Simulation summary

rev-vdW-DF2 run on c-C(CH₂CH₃)(O)CHCHCHCH/Ni(111) finished: net Bader charge on the adsorbate = -0.76 e, work function change on adsorption (one adsorbate per 0.85 nm²) = -1.11 eV, highest harmonic wavenumber of the adsorbate = 3063 cm-1
transition-state theory on HSE06-D3(BJ)//r²SCAN+rVV10 run on model SiOCH: methylated a-SiO₂, 2.8 Si-CH₃ nm⁻², 1.4 OH nm⁻², bis(ethylcyclopentadienyl)ruthenium adsorbed on a full inhibitor layer of butyltrihydroxysilane (bound by Si(nBu)(OH)3 → SiC4H11O3* + H*; 2.8 per nm²), 1.45 nm² of surface per supercell (remark: not checked against measurements; one patch of a glass that a learned potential made; the slab may have a lower form; with estimated vibrations) finished: Arrhenius activation energy of molecular desorption (250 °C) = 0.71 eV, log10 of the rate constant of molecular desorption in s⁻¹ (150 °C) = 9.8, log10 of the rate constant of molecular desorption in s⁻¹ (250 °C) = 11.4, log10 of the rate constant of molecular desorption in s⁻¹ (350 °C) = 12.5
transition-state theory on rev-vdW-DF2//r²SCAN+rVV10 run on amorphous HfO₂ with 6.7 OH per 100 Å² of surface, reaction triazole → C2H2N3* + H* (by N-H scission; triazole = 1,2,4-triazole), supercell area 1.19 nm², p_gas = 10 Pa (remark: this method missed its lab check on sticking probabilities; one patch of a glass that a learned potential made; the product can fall back, so it assumes a further step that takes 1 s; with estimated vibrations) finished: log10 of the net rate per site in s⁻¹, ignoring competing reactions (150 °C) = -3.6, log10 of the net rate per site in s⁻¹, ignoring competing reactions (250 °C) = -4.4, log10 of the net rate per site in s⁻¹, ignoring competing reactions (350 °C) = -5.9, log10 of the net rate per site in s⁻¹, ignoring competing reactions (450 °C) = -6.9
HSE06 on r²SCAN geometries run on amorphous InGaZnO₄ (a-InGaZnO₄), O atom (neighbours Ga at 1.86 Å (which has 4 O), Ga at 1.88 Å (4 O), Zn at 1.98 Å (4 O); 2.56 Å from the defect) at interstitial H (charge -1; as H on metal; nearest metals Ga at 1.6 Å, Ga at 2.1 Å, Zn at 3.3 Å, In at 3.3 Å and Ga at 3.3 Å) (remark: such values missed their lab check; a learned potential made the glass; usually not the lowest form at this charge; the sign means little, as η is near 1) finished: quadrupole coupling C_Q of ¹⁷O = 5.37 MHz, field-gradient asymmetry η = 0.88
ωB97M-V//ωB97X-D3(BJ) run on F-atom loss on electron ionization of gaseous VOF₃ (products: VOF₂⁺ + F + 2 e⁻) (remark: not checked against measurements) finished: thermochemical threshold energy at 0 K = 15.25 eV
harmonic transition-state theory on r²SCAN+rVV10//rev-vdW-DF2 run on surface reaction RhO(acac)(ads) → Rh(acac)(ads) + O(ads) on Rh(111), acac: acetylacetonate (remark: the same calculation in rev-vdW-DF2 missed its lab check on barriers; the slab's lower magnetic state isn't used) finished: log10 of the forward rate constant in s⁻¹ (200 °C) = 7.6, log10 of the forward rate constant in s⁻¹ (300 °C) = 8.6, log10 of the forward rate constant in s⁻¹ (400 °C) = 9.3, log10 of the backward rate constant in s⁻¹ (300 °C, per site at unit coverages) = 10.8
HSE06-D3(BJ)//r²SCAN+rVV10 run on amorphous Al₂O₃ with 7.2 OH per 100 Å² of surface, reaction O-H* + MoCl5 → O-MoCl4* + HCl at a full inhibitor layer of acetylacetone (enol) (bound by Hacac + OH* → C5H7O2* + H2O; 3.6 per nm²), 1.11 nm² of surface per supercell (remark: not checked against measurements; a surface atom is drawn up, over an unknown barrier; an unconfirmed saddle; one patch of a glass that a learned potential made; the adsorbed precursor is ionized, so this holds only at about one per cell; the slab has a lower form) finished: activation barrier (from the adsorbed state) = 2.04 eV
r²SCAN+rVV10 run on H-covered Si(001)-2×1, reaction H* + H* → H2(g) (recombinative desorption) with one atom from each of two neighbouring top atoms that aren't dimerised (SiH-H and GeH-H), 2.36 nm² cell finished: zero-point correction to the activation barrier = -0.08 eV, zero-point correction to the reaction energy (to the separated products) = -0.14 eV
DFT (r2SCAN) run on polar Pca2₁ phase of Hf₀.₅Zr₀.₅O₂ with 12.5 cat.% In and compensating vacancies on 3.12% of O sites, zero pressure, single Hf₁₄Zr₁₄In₄O₆₂ SQS realization, uniform (no nucleation or domain walls) switching through the tetragonal phase (remark: not checked against measurements; the tetragonal structure is distorted) finished: switching barrier = 30.6 meV per formula unit, energy of the reversed state relative to the start, with the dopants left in place = 9.2 meV per formula unit, spontaneous polarization (half the charge switched along c) = 40.9 μC/cm²
r²SCAN+rVV10//rev-vdW-DF2 run on reaction Rh(CH2CHCH2)3(g) + Al(CH3)3(g) + 7/3 H2(g) → RhAl(s) + 29/9 CH3CHCH2(g) + 7/3 CH4(g) (remark: this method missed its lab check, putting depositions too far uphill) finished: electronic reaction energy = -5.77 eV, reaction free energy with each gas at 1 bar (200 °C) = -6.37 eV, reaction free energy with each gas at 1 bar (300 °C) = -6.56 eV, reaction free energy with each gas at 1 bar (400 °C) = -6.75 eV
DFT (r2SCAN) run on Al7BN8 [Cm], Zr on B's site, an ordered alloy (remark: may be far off, from a poor partition) finished: Bader charge of the Zr atom (defect charge +1) = 2.34 e, Bader charge of the Zr atom (defect charge 0) = 1.96 e, Bader charge of the Zr atom (defect charge -1) = 2.29 e
RPBE ΔSCF on r²SCAN+rVV10 geometries run on bare Co(0001), surface Co atom (bonded to 2 H and 9 Co; 0.1 Å above the adsorbate-free surface's top heavy atom) beside reacted AsH3 (split into As (on Co) and 3 × H (on Co)), coverage 1.19 per nm² (remark: its lab check passed, but had no case like this; its calibration, in a metal, may not carry over; other products may be lower; about the mean of a spin-split line) finished: core-level Co 2p3/2 binding energy (from the Fermi level, calibrated to one measured line) = 778.21 eV
ωB97M-V//ωB97X-D3(BJ) run on gas-phase abstraction Al(CH3CH(CH3)O)(CH3)2 + CH3 → Al(CH3CH(CH2)O)(CH3)2 + CH4 finished: Eckart tunneling factor at the highest transition state (100 °C) = 13, Eckart tunneling factor at the highest transition state (200 °C) = 4.4, Eckart tunneling factor at the highest transition state (300 °C) = 2.7, Eckart tunneling factor at the highest transition state (400 °C) = 2
RPBE on r²SCAN+rVV10 geometries run on one Cu atom on free-standing monolayer 1T-HfSe2 with one Se vacancy in the upper face (remark: not checked against measurements) finished: barrier to pass through the sheet from where it lands (from above) = 1.26 eV, barrier to pass through the sheet from where it lands (from below) = 0.55 eV
r²SCAN+rVV10//rev-vdW-DF2 run on elementary step c-(C(CH)CCCHCH)* → CHCCHCHCC* on the silicon-terminated PtSi(011) surface (cell with b < a < c) (remark: not checked against measurements) finished: reaction energy (each species adsorbed separately) = 0.53 eV
scalar-relativistic r²SCAN run on Be–Kr pair (neutral atoms, isolated), most stable electronic state found within the spin-unrestricted approach finished: net number of unpaired spins (0.1 Å apart) = 2, net number of unpaired spins (0.125 Å apart) = 2, net number of unpaired spins (0.15 Å apart) = 2, net number of unpaired spins (0.2 Å apart) = 2, net number of unpaired spins (0.25 Å apart) = 2, net number of unpaired spins (0.3 Å apart) = 2
r²SCAN+rVV10//rev-vdW-DF2 run on the reaction BH2N(CH3)2* → BHN(CH3)2* + H* on Mo(321) (remark: not checked against measurements) finished: reaction energy (each species adsorbed separately) = -0.55 eV
PBEsol ΔSCF on r²SCAN+rVV10 geometries run on bare, unpassivated (110) RuAl, Si atom (bonded to 3 Cl and Si; one of 2 alike) of intact adsorbed Si2Cl6, adsorbed at a surface density of 1.00 × 10¹⁴ per cm² (remark: its lab check passed, but had no case like this; at best metastable, as a reacted form is lower) finished: core-level Si 2p3/2 binding energy (from the Fermi level, calibrated to one measured line) = 102.52 eV
DFT (r2SCAN) run on fluorinated monoclinic ZrO2(001), with 7.5 bridging F per nm², recoil ejection of F from the surface, 1.07 nm² slab at 0 K, outermost F launched along the outward normal, 2 bonds to substrate Zr finished: mean length of its F-Zr bonds to the surface (before the kick) = 2.12 Å, Bader charge of the kicked F (before the kick) = -0.75 e, mean Bader charge of the Zr bonded to it (before the kick) = 2.67 e
PBE0-D3(BJ)//ωB97X-D3(BJ) run on gas-phase dissociative ionization e⁻ + GeH2(vinyl) → GeH2⁺ (as loosely held pieces) + C2H3 + 2 e⁻ (remark: not checked against measurements) finished: thermochemical threshold energy at 0 K = 11.43 eV
ωB97M-V//ωB97X-D3(BJ) run on the gas-phase dissociation MoCpH2 → MoCpH + H (remark: not checked against measurements; a ground state's spin is unsure) finished: bond dissociation energy at 0 K = 2.81 eV
RPBE//rev-vdW-DF2 run on TiI₄(ad) + Al(N(CH₃)₂)3(ad) → TiI₃(ad) + Al(N(CH₃)₂)3I(ad) on Al₃Ti(110) (Al-terminated) (remark: close to its periodic image, so may depend on the cell's size; only an estimate, as no saddle converged) finished: activation barrier from the separately adsorbed reactants = 1.23 eV
HISS run on O interstitial in amorphous In-Zn-O (In:Zn = 5:1), at a site where it rests at charge 0 as a peroxide ion, with O bonded to Zn at 1.98 Å, Zn at 2.05 Å, In at 2.22 Å, and O bonded to Zn at 2.01 Å, In at 2.42 Å, In at 2.44 Å (remark: a learned potential made the glass; not checked against measurements, and a related check on crystals missed; a single hole may be bound too weakly; one site in one model) finished: transition level below conduction band (0/-1) = 0.21 eV, transition level above valence band (0/-1) = 2.59 eV
transition-state theory on r²SCAN+rVV10 run on bare Ru(0001), tetrakis(tert-butoxo)hafnium adsorbed on a full inhibitor layer of trimethoxy(propyl)silane (bound by Si(nPr)(OMe)3 → SiC6H15O3* + ½ H2; 1.9 per nm²), less one molecule per cell,, 1.57 nm² cell, gas at 10 Pa (remark: not checked against measurements; with estimated vibrations) finished: log10 of the equilibrium fractional coverage by the intact molecule, ignoring reactions (250 °C) = -5.8